First-principles data

Fe2O3 [Pbca, #61] / r2SCAN+U / shear modulus 93 GPa / Young's modulus 244 GPa [experimental value: Fe2O3 (R-3c): shear modulus = 91 GPa; Fe2O3 (hematite, R-3c): Young's modulus = 275 GPa]
Hf2Ru4BeAs [P4/mmm] / r2SCAN / shear modulus 77 GPa / Young's modulus 206 GPa
MgSn3 [Pm-3m, #221] / PBE / shear modulus 10 GPa / Young's modulus 28 GPa
SbSiZr [P4/nmm, #129] / r2SCAN / shear modulus 88 GPa / Young's modulus 208 GPa
Ba2O6ReSc [Fm-3m, #225] / r2SCAN / shear modulus 84.2 GPa / Young's modulus 216 GPa
Hf2NiCu [Pm], no spin / PBE / shear modulus 44 GPa / Young's modulus 120 GPa
HRbTe2Ti2 [P4/mmm, #123] / r2SCAN+rVV10 / shear modulus 31.3 GPa / Young's modulus 75 GPa
LaNiZn4 [P-6m2, #187] / r2SCAN / shear modulus 41.9 GPa / Young's modulus 109 GPa
FeIr [Pm-3m, #221] / r2SCAN / shear modulus 98 GPa / Young's modulus 261 GPa
PSiTaW3 [C2, #5] / r2SCAN / shear modulus 129 GPa / Young's modulus 335 GPa
NbNi2ScSi2 [Pmn21, #31] / r2SCAN / shear modulus 109 GPa / Young's modulus 272 GPa
Os6Re [Pnma, #62] / r2SCAN / shear modulus 275 GPa / Young's modulus 679 GPa
SbTc [Pnma, #62] / r2SCAN / shear modulus 49 GPa / Young's modulus 132 GPa
O6ReTa [C2/m, #12] / r2SCAN+rVV10 / shear modulus 36 GPa / Young's modulus 84 GPa
Be2MgO3 [Cmc21, #36] / r2SCAN / shear modulus 105 GPa / Young's modulus 265 GPa
layered Li2MnO3 / r2SCAN+U / shear modulus 91 GPa / Young's modulus 221 GPa